With DFT-r2SCAN, we obtain for KRbSn2O3 (space group R-3m) (remark: doubtful: the cell and its end members may not have kept one structure) an energy of mixing ΔE_mix (reference states: Rb2Sn2O3 and K2Sn2O3, both in space group R-3m) of 1.666 meV atom⁻¹.